A complex of a C atom occupying an O lattice site and a La atom occupying a Hf lattice site (CO–LaHf) in ordered Hf0.5Zr0.5O2 in Pc, #7 (polar orthorhombic phase, Hf and Zr in alternate (001) planes, charge 0, spin 1/2, on the O site with 2 Hf and 2 Zr at a mean 2.19 Å, about C1 symmetry, nucleus: O with 2 Hf at 2.13 to 2.24 Å and 2 Zr at 2.17 to 2.41 Å, 2.55 Å from the atom with the most spin) was studied in HSE06 (remark: this charge is never the stable one), where its isotropic ¹⁷O HFCC equals -17.5 MHz, its anisotropic ¹⁷O hyperfine coupling constant b (A∥ = a + 2b) equals -6.90 MHz, its C_Q(¹⁷O) equals -1.11 MHz, its asymmetry of the EFG tensor equals 0.59, its Voronoi spin population of the atom equals 0.043 electrons and its site-projected net spin of s character (PAW sphere) equals 0.002 electrons.
La on Hf's site in HfO2 in Pca21 (charge +2, spin 3/2, about C1 symmetry, nucleus: O with 1 O at 2.08 Å and 4 Hf at 2.20 to 2.32 Å, 6.33 Å from the atom with the most spin) was studied in DD-PBE0 on HSE06 geometries (remark: a lower, rearranged state exists; the ground state is unsure; the defect's images may have set the spin's place; the electron may be partly the host's own), where its isotropic ¹⁷O HFCC equals -22.0 MHz, its anisotropic ¹⁷O hyperfine coupling constant b (A∥ = a + 2b) equals -21.5 MHz, its C_Q(¹⁷O) equals -6.31 MHz and its Voronoi spin population of the atom equals 0.393 electrons.
A complex of a Li atom occupying a Ga lattice site and a Si atom occupying a Ga lattice site (LiGa–SiGa) in β-Ga2O3 (charge +1, spin 1, on the Ga site with 4 O at a mean 1.84 Å and the Ga site with 4 O at a mean 1.84 Å, about C1 symmetry, nucleus: O with 1 Li at 1.97 Å and 2 Ga at 2.00 to 2.03 Å, with the most spin) was studied in DD-PBE0 on HSE06 geometries, where its isotropic ¹⁷O HFCC equals -25.3 MHz, its anisotropic ¹⁷O hyperfine coupling constant b (A∥ = a + 2b) equals -67.7 MHz, its C_Q(¹⁷O) equals -14.9 MHz and its Voronoi spin population of the atom equals 0.934 electrons.
Within HSE06, a Co atom occupying a Ti lattice site (CoTi) in anatase TiO2 (charge -1, spin 2, about Cs symmetry, nucleus: O with 2 Ti at 1.92 to 1.93 Å and 1 Co at 1.96 Å, 1.96 Å from the atom with the most spin) is found to have an isotropic ¹⁷O HFCC of -15.0 MHz, an anisotropic ¹⁷O hyperfine coupling constant b (A∥ = a + 2b) of -3.98 MHz, a C_Q(¹⁷O) of 1.49 MHz, an asymmetry of the EFG tensor of 0.22, a Voronoi spin population of the atom of 0.167 electrons and a site-projected net spin of s character (PAW sphere) of 0.008 electrons.
A complex of a C atom occupying an O lattice site and a Mg atom occupying a Zr lattice site (CO–MgZr) in monoclinic ZrO2 (charge 0, spin 1, on the O site with 3 Zr at a mean 2.09 Å, about C1 symmetry, nucleus: O with 3 Zr at 2.03 to 2.13 Å, 2.76 Å from the atom with the most spin) was studied in r²SCAN on HSE06 geometries (remark: in a test radical the isotropic part was over 25% off the all-electron value), where its isotropic ¹⁷O HFCC equals -8.11 MHz and its anisotropic ¹⁷O hyperfine coupling constant b (A∥ = a + 2b) equals -2.87 MHz.
La on Al's site next to Y on Al's site in α-Al2O3 in R-3c (charge -1, spin 1/2, about C1 symmetry, nucleus: O with 2 Al at 1.78 to 1.93 Å, 1 Y at 2.08 Å and 1 La at 2.34 Å, 2.08 Å from the atom with the most spin) was studied in HSE06, where its isotropic ¹⁷O HFCC equals -0.09 MHz, its anisotropic ¹⁷O hyperfine coupling constant b (A∥ = a + 2b) equals -3.39 MHz, its C_Q(¹⁷O) equals -4.38 MHz, its asymmetry of the EFG tensor equals 0.30, its Voronoi spin population of the atom equals 0.065 electrons and its local p-channel spin population (PAW-sphere projection) equals 0.005 electrons.
Ge on Si's site next to interstitial Na in alpha-quartz SiO2 in P3221 (charge 0, spin 1/2, about C1 symmetry, nucleus: O with 2 Si at 1.61 Å, 3.63 Å from the atom with the most spin) was studied in HSE06 (remark: this charge is never the stable one), where its isotropic ¹⁷O HFCC equals -7.13 MHz, its anisotropic ¹⁷O hyperfine coupling constant b (A∥ = a + 2b) equals -0.93 MHz, its C_Q(¹⁷O) equals -5.47 MHz, its asymmetry of the EFG tensor equals 0.19, its Voronoi spin population of the atom equals 0.019 electrons and its site-projected net spin of s character (PAW sphere) equals 0.001 electrons.
A complex of a P atom occupying a Si lattice site and a P atom occupying a Si lattice site (PSi–PSi) in sinoite (Si2N2O) (charge -1, spin 1/2, about C1 symmetry, nucleus: O with 1 P at 1.62 Å and 1 Si at 1.64 Å, 1.62 Å from the atom with the most spin) was studied in HSE06 (remark: this charge is never the stable one), where its isotropic ¹⁷O HFCC equals -15.2 MHz, its anisotropic ¹⁷O hyperfine coupling constant b (A∥ = a + 2b) equals -13.9 MHz, its C_Q(¹⁷O) equals -5.53 MHz, its asymmetry of the EFG tensor equals 0.47, its Voronoi spin population of the atom equals 0.088 electrons and its site-projected net spin of s character (PAW sphere) equals 0.002 electrons.
Within PBEsol on HSE06 geometries, a complex of a Ga atom occupying a Mg lattice site and a N atom occupying an O lattice site (GaMg–NO) in MgO (charge +1, spin 1/2, about C2v symmetry, nucleus: O with 6 Mg at 2.10 to 2.14 Å, 2.92 Å from the atom with the most spin, mean of 2 alike) is found to have an isotropic ¹⁷O HFCC of -7.64 MHz, an anisotropic ¹⁷O hyperfine coupling constant b (A∥ = a + 2b) of -11.4 MHz, a C_Q(¹⁷O) of -1.24 MHz and a Voronoi spin population of the atom of 0.071 electrons.
A Tc atom occupying a Ge lattice site (TcGe) in rutile GeO2 (charge +1, spin 1, about C2h symmetry, nucleus: O with 1 Tc at 1.91 Å and 2 Ge at 1.91 Å, 1.91 Å from the atom with the most spin, mean of 2 alike) was studied in DD-PBE0 on HSE06 geometries (remark: the ground state is unsure), where its isotropic ¹⁷O HFCC equals 3.42 MHz, its anisotropic ¹⁷O hyperfine coupling constant b (A∥ = a + 2b) equals 2.73 MHz, its C_Q(¹⁷O) equals 4.42 MHz and its Voronoi spin population of the atom equals 0.006 electrons.
A Fe atom occupying a La lattice site (FeLa) in hexagonal La2O3 in P-3m1, #164 (charge +3, spin 2, about C1 symmetry, nucleus: O with 1 Fe at 1.73 Å and 3 La at 2.65 to 2.79 Å, 1.73 Å from the atom with the most spin) was studied in r²SCAN on HSE06 geometries (remark: this charge is never the stable one; a lower, rearranged state exists; in a test radical the isotropic part was over 25% off the all-electron value), where its isotropic ¹⁷O HFCC equals -12.0 MHz and its anisotropic ¹⁷O hyperfine coupling constant b (A∥ = a + 2b) equals -5.02 MHz.
A Ru atom occupying an In lattice site (RuIn) in bixbyite In2O3 (charge +1, spin 1, on the In site with 6 O at a mean 2.18 Å, about Ci symmetry, nucleus: O with 1 Ru at 2.05 Å and 3 In at 2.19 to 2.25 Å, 2.05 Å from the atom with the most spin, mean of 2 alike) was studied in DD-PBE0 on HSE06 geometries, where its isotropic ¹⁷O HFCC equals -0.13 MHz, its anisotropic ¹⁷O hyperfine coupling constant b (A∥ = a + 2b) equals -2.72 MHz, its C_Q(¹⁷O) equals -3.35 MHz and its Voronoi spin population of the atom equals 0.020 electrons.